Simulation summary

* SrBi2Te4 (R-3m), temperature: 600, bands: hse06, doping: 19: Boltzmann transport at a constant relaxation time (r2SCAN's bands fitted to HSE06's, with spin-orbit coupling) n-type Seebeck coefficient S (10¹⁹ cm⁻³, 600 K, CRTA) -218 μV/K, m*_cond (10¹⁹ electrons/cm³, 600 K) 0.31 mₑ, N_v*K* for 10¹⁹ electrons/cm³ at T = 600 K 0.8, peak thermoelectric power factor (PF) for electrons at 600 K with a constant relaxation time of 10 fs 5.3 μW/(cm K²), (S²σ)_max for electron doping along the highest-PF axis (CRTA, τ = 10 fs, T = 600 K) 7.9 μW/(cm K²), n-type power factor anisotropy at 600 K (best-axis peak over worst-axis value at the same doping) 74.4
* In1 Te1 (No. 194), temperature: 600, bands: hse06, doping: 19: Boltzmann transport at a constant relaxation time (r2SCAN's bands fitted to HSE06's, with spin-orbit coupling) n-type Seebeck coefficient S (10¹⁹ cm⁻³, 600 K, CRTA) -323 μV/K, m*_cond (10¹⁹ electrons/cm³, 600 K) 0.29 mₑ, N_v*K* for 10¹⁹ electrons/cm³ at T = 600 K 3.1, peak thermoelectric power factor (PF) for electrons at 600 K with a constant relaxation time of 10 fs 20.2 μW/(cm K²), (S²σ)_max for electron doping along the highest-PF axis (CRTA, τ = 10 fs, T = 600 K) 26.0 μW/(cm K²), n-type power factor anisotropy at 600 K (best-axis peak over worst-axis value at the same doping) 1.5
* CdI2-type SiS₂, temperature: 600, bands: hse06, doping: 19: Boltzmann transport at a constant relaxation time (r2SCAN's bands fitted to HSE06's, with spin-orbit coupling) n-type Seebeck coefficient S (10¹⁹ cm⁻³, 600 K, CRTA) -455 μV/K, m*_cond (10¹⁹ electrons/cm³, 600 K) 0.37 mₑ, N_v*K* for 10¹⁹ electrons/cm³ at T = 600 K 9.9, peak thermoelectric power factor (PF) for electrons at 600 K with a constant relaxation time of 10 fs 63.9 μW/(cm K²), (S²σ)_max for electron doping along the highest-PF axis (CRTA, τ = 10 fs, T = 600 K) 92.5 μW/(cm K²), n-type power factor anisotropy at 600 K (best-axis peak over worst-axis value at the same doping) 13.9
* Bi1 O6 V1 Zn2 (No. 2), temperature: 600, bands: hse06, doping: 19: Boltzmann transport at a constant relaxation time (r2SCAN's bands fitted to HSE06's, with spin-orbit coupling) n-type Seebeck coefficient S (10¹⁹ cm⁻³, 600 K, CRTA) -585 μV/K, m*_cond (10¹⁹ electrons/cm³, 600 K) 5.37 mₑ, N_v*K* for 10¹⁹ electrons/cm³ at T = 600 K 0.8, peak thermoelectric power factor (PF) for electrons at 600 K with a constant relaxation time of 10 fs 17.4 μW/(cm K²), (S²σ)_max for electron doping along the highest-PF axis (CRTA, τ = 10 fs, T = 600 K) 34.9 μW/(cm K²), n-type power factor anisotropy at 600 K (best-axis peak over worst-axis value at the same doping) 4.4